Formula  Symmetry  System  Theory  Remark  Result
Pb2ZrSnO6  Pmm2  -  GW (G0W0 from PBEsol)  -  calculated direct band gap 3.804 eV
AlGaTe2  Cm  -  HSE06+D3  -  calculated direct band gap 1.839 eV; hole effective mass m_h* harmonically averaged over directions 0.332 m_e
palmierite-type Ba3Nb2O8  -  pressurized to 1.5 GPa  DFT-r2SCAN  -  calculated direct band gap 5.460 eV
TiMo2S8  P-3m1  pressurized to 1 GPa  DFT (LDA)  doubtful: the gap is so narrow that the bands may be crossed or inverted  calculated direct band gap 0.148 eV